Calculated properties

Formula & Space group & Method & Correction by AFQMC to the cohesive energy [eV per atom] \\
\hline
AgLi2Sb & F-43m, #216 & AFQMC on cohesion (against r²SCAN+rVV10) & -0.01 \\